formula & space group & case & experiment & functional & result \\
\hline
Pd2LaSi & R-3m, #166 & - & - & PET-OMat-S (machine-learned potential) & lowest zone-center optical phonon frequency (negative if imaginary) 76.75 cm-1 \\
ZnKP & P63/mmc, #194 & -1% biaxial strain parallel to (0001) & - & revPBE & lowest zone-center optical phonon frequency (negative if imaginary) 49.41 cm-1 \\
BeS2 & Cccm, #66 & +4.5% (001) biaxial strain, out-of-plane dimension fixed & - & DFT-PBEsol & lowest zone-center optical phonon frequency (negative if imaginary) 125.6 cm-1 \\
MoW & Cmmm, #65 & +2% (010) biaxial strain, out-of-plane dimension fixed & - & PET-OMat-S (machine-learned potential) & lowest zone-center optical phonon frequency (negative if imaginary) 118.2 cm-1 \\
Al5Cu3Co2 & P4/mmm, #123 & - & - & SevenNet-l3i5 (machine-learned potential) & lowest zone-center optical phonon frequency (negative if imaginary) 57.13 cm-1 \\
KSbO2 & R-3m, #166 & - & - & DFT-PBE & lowest zone-center optical phonon frequency (negative if imaginary) -165.8 cm-1 \\
BiLiO3 & R-3c, #167 & - & - & MACE-MPA-0 (machine-learned potential) & lowest zone-center optical phonon frequency (negative if imaginary) -132.2 cm-1 \\
Ag2CuAl & P4/mmm & - & - & DFT-PBEsol & lowest zone-center optical phonon frequency (negative if imaginary) 96.39 cm-1 \\
Na3As & Fm-3m, #225 & -0.5% [110] uniaxial strain & - & SevenNet-0+D3(BJ) (machine-learned potential) & lowest zone-center optical phonon frequency (negative if imaginary) 89.30 cm-1 \\
In2PAs & P3m1, #156 & -1.5% axial strain along [0001] at fixed cross-section & - & DFT (LDA) & lowest zone-center optical phonon frequency (negative if imaginary) 41.40 cm-1 \\
CuNaS & P4/nmm, #129 & +3% biaxial strain parallel to (001) & - & DFT (LDA) & lowest zone-center optical phonon frequency (negative if imaginary) 68.36 cm-1 \\
Cu2Co & Fm-3m, #225 & - & - & EAM (force field) & lowest zone-center optical phonon frequency (negative if imaginary) 181.4 cm-1 \\
TiSSe & - & 2D form & - & DFT-PBE & lowest zone-center optical phonon frequency (negative if imaginary) 119.6 cm-1 \\
In2S & Pn-3m, #224 & - & - & DFT-PBE & lowest zone-center optical phonon frequency (negative if imaginary) -196.7 cm-1 \\
ZnCdMg2O4 & Pm, #6 & - & - & AM05 & lowest zone-center optical phonon frequency (negative if imaginary) 76.79 cm-1 \\
CsNa4 & Immm & - & - & DFT-r2SCAN & lowest zone-center optical phonon frequency (negative if imaginary) 45.06 cm-1 \\
In8P5As3 & Pm, #6 & - & - & SevenNet-l3i5 (machine-learned potential) & lowest zone-center optical phonon frequency (negative if imaginary) 43.41 cm-1 \\
GeSi2 & Imm2, #44 & at 0.5 GPa & - & GFN1-xTB (tight binding) & lowest zone-center optical phonon frequency (negative if imaginary) 85.35 cm-1 \\
GeSSe & P3m1, #156 & - & - & PET-MAD-S 1.6+D3(BJ) (machine-learned potential) & lowest zone-center optical phonon frequency (negative if imaginary) 139.0 cm-1 \\
NbHfSn2O6 & P4/mmm, #123 & - & - & DFT-PBEsol & lowest zone-center optical phonon frequency (negative if imaginary) -131.6 cm-1 \\
alpha-PbF2 & - & - & refractive index 1.847 (at 589 nm, 9-coordinate polymorph); PbF2 (phase not stated): electronic permittivity 3.08 & DFT-PBEsol & lowest zone-center optical phonon frequency (negative if imaginary) 22.74 cm-1; orientationally averaged electronic relative permittivity εr,∞ 3.704; long-wavelength refractive index n∞ averaged over polarisation directions 1.925 \\
alpha-Li2O & - & +2% biaxial strain parallel to (111) & - & DFT-PBE & lowest zone-center optical phonon frequency (negative if imaginary) 378.9 cm-1 \\
LiAgCl2 & R-3m, #166 & +1% [0001] uniaxial strain & - & MACE-MPA-0+D3(BJ) (machine-learned potential) & lowest zone-center optical phonon frequency (negative if imaginary) 69.53 cm-1 \\
Si2GeSn & P-4m2, #115 & - & - & DFT (LDA) & lowest zone-center optical phonon frequency (negative if imaginary) 70.85 cm-1 \\